Computed values

Calculations on Li₂Tl₂GeTe₄ (space group Ibam, no. 72) with r2SCAN+rVV10 yield a volume of 31 A^3/atom.

Calculations on Li3Mg4Ni (space group P4/mmm) (spin-orbit: if heavy) with r²SCAN yield a line resistivity at 8 nm linewidth and 300 K (square cross-section, r2SCAN with any spin-orbit coupling correction) of 20.5 uOhm cm.

With r²SCAN, we obtain for Mg2CoAl8 (space group P4/mmm) a signed spin polarisation of the current (majority +, minority −) of 0.00 %, a smallest unscreened plasma frequency for any polarisation direction of 4.89 eV, a highest Drude plasma frequency along any direction of 6.29 eV, a ρλ product of 12.7 10⁻¹⁶ Ω m², a ρλ along the best axis of 11.1 10⁻¹⁶ Ω m² and a ρ × λ (worst-case axis) of 17.9 10⁻¹⁶ Ω m².

Calculations on the (111) facet of alpha-PbO2-type SnO₂ (space group Pbcn, no. 60) with r²SCAN yield a surface energy of 1.5 J/m^2.

With r2SCAN+rVV10, we obtain for the (202̄1) facet of MoSn₂ (space group P6₂22, no. 180) a WF of 4.4 eV.

Calculations on CuGeO₃ (space group R3̄, no. 148) with r2SCAN+U yield a shear modulus μ of 25 GPa and an elastic modulus of 69 GPa.

With strained cells' stresses (r2SCAN+rVV10), we obtain for Mg2In2Se5 (space group P-3m1) an input longitudinal modulus for the AMSET calculation of 61 GPa.

Calculations on SrGaSbO5 (space group C2/c) with r²SCAN yield an enthalpy of formation of -2.3 eV per atom.

Calculations on the (11-1) surface of Ce5Ti2O12 (space group C2/m) with r²SCAN yield a WF of 2.7 eV.

Calculations on Li2Cu2MgSi4O12 (space group P-1) with r2SCAN+U yield a calculated smallest direct band-gap energy Eg,dir of 2.85 eV.

Calculations on Y₅Ti₃N₈ (space group R3̄m, no. 166) with phonons alone in r2SCAN, at 300 K yield an electron mean free path λ at 300 K (r2SCAN, with any SOC correction) of 3.5 nm and a phonon-limited electrical resistivity at 300 K (r2SCAN, including any spin-orbit correction) of 41.46 uOhm cm.

Calculations on CuAu₂AsTe₄ (space group I4̄2m, no. 121) with r2SCAN+rVV10 yield a mass per unit volume of 7.51 g cm⁻³, an energy above the convex hull of competing phases of 121 meV per atom, a cohesive energy of 3.05 eV per atom and an electronic DOS g(EF) of 0.41 per eV per atom.

Calculations on the (011) facet of Fe₂NiB (space group Pnma, no. 62) with r²SCAN yield a WF of 4.7 eV.

Calculations on Ti₂Si (space group I4/mcm, no. 140) with phonons alone in r2SCAN, at 300 K yield an electron mean free path λ at 300 K (r2SCAN, with any SOC correction) of 8.9 nm and a resistivity due to electron-phonon scattering at 300 K of 25.65 uOhm cm.

With HSE, we obtain for CaCdO2 (space group Pmma) an ε(0) of 11.

Calculations on La₃YO₆ (space group Ia3̄, no. 206) (temperature: 300, grain: 20) with r²SCAN yield a maximum directional lattice thermal conductivity at 300 K from the Boltzmann transport equation with r2SCAN of 6.47 W m-1 K-1, a mean κ_lat at 300 K with no phonon–isotope scattering (r2SCAN phonon BTE) of 6.47 W m-1 K-1, a four-phonon contribution to the total scattering rate of heat-carrying phonons at 300 K (BTE, r2SCAN) of 2.7 %, a phonon mean free path at which the normalized cumulative κL reaches 0.5 (BTE with r2SCAN, T = 300 K) of 84.7 nm, a r2SCAN-BTE κl ∥ a at 300 K of 6.47 W m-1 K-1 and a lattice thermal conductivity along the b axis at 300 K (BTE, r2SCAN) of 6.47 W m-1 K-1.

With r²SCAN, we obtain for Ti₂MoB₆ (space group P6/mmm, no. 191) a volume of 9 A^3/atom.

With r²SCAN, we obtain for Sr3Ta5O15 (space group P4/mbm) a signed spin polarisation of the current (majority +, minority −) of 0.00 %, a smallest unscreened plasma frequency for any polarisation direction of 1.22 eV, a highest Drude plasma frequency along any direction of 3.42 eV, a ρλ product of 49.3 10⁻¹⁶ Ω m², a ρλ along the best axis of 21.8 10⁻¹⁶ Ω m² and a ρ × λ (worst-case axis) of 134.0 10⁻¹⁶ Ω m².

With r2SCAN+rVV10, we obtain for the (201) surface of BiRhS (space group P213) a surface energy of 1.4 J/m^2.

Calculations on ZnMnSnO₄ (space group P4₁22, no. 91) (temperature: 300) with Boltzmann equation in PET-OMat, on a structure that the potential relaxed and DFT didn't (remark: without scattering by spins) yield a mean lattice thermal conductivity κL at 300 K (BTE, machine learning potential) of 9.68 W m-1 K-1, a lattice thermal conductivity along the most conductive direction at 300 K from the Boltzmann transport equation with a machine-learned potential of 10.41 W m-1 K-1, a Boltzmann-transport lattice thermal conductivity κl along the poorest-conducting direction at 300 K from a machine-learned force field of 9.32 W m-1 K-1, an anisotropy factor κ_lat(max)/κ_lat(min) at T = 300 K from the BTE with MLIP force constants of 1.12, a Tr(κL)/3 of the isotope-pure crystal at 300 K from the phonon Boltzmann equation with an ML interatomic potential of 9.81 W m-1 K-1 and a κ_lat (a axis, 300 K, MLIP-BTE) of 9.32 W m-1 K-1.

With LDA, we obtain for the (112̄0) facet of Y₃Pd₂ (space group R3̄, no. 148) a surface energy of 1.2 J/m^2.

Calculations on RbMoSbO₆ (space group Ima2, no. 46) (temperature: 300, mass of: Rb, mass: 300.0) with Boltzmann equation in the hybrid HSE06, with Rb's mass set to 300 yield a relative coherence contribution to the lattice thermal conductivity at 300 K (BTE, HSE06, mass of one element modified) of 19.68 %, a HSE06-BTE ratio of four-phonon to total scattering for heat-conducting modes at T = 300 K, with the mass of one atomic species altered of 10.2 %, a MFP above which phonons carry half of the heat at 300 K (HSE06 Boltzmann transport, mass of one element altered) of 4.1 nm, an a-axis phonon thermal conductivity κph at T = 300 K from HSE06 Boltzmann transport with one element's mass artificially changed of 2.54 W m-1 K-1, a κL along b at 300 K (BTE, HSE06, one element's mass modified) of 1.94 W m-1 K-1 and a c-axis lattice thermal conductivity κl at T = 300 K from Boltzmann transport with the HSE06 hybrid functional and a modified mass for one element of 1.39 W m-1 K-1.

Calculations on Mg₅In₂ (space group Ibam, no. 72) with r2SCAN with the coupling to phonons yield an electronic heat capacity coefficient calculated with r2SCAN, after any correction for spin-orbit interaction of 7.71 mJ/(mol K²).

With r²SCAN, we obtain for the (101̄3) facet of Hf₂Ta₂Al₃ (space group P6/mmm, no. 191) a WF of 4.1 eV.